Computed values

- Ga5AlN6 in P31m, (10-10) surface, 9.5 Å film: r²SCAN surface energy 1.98 J/m2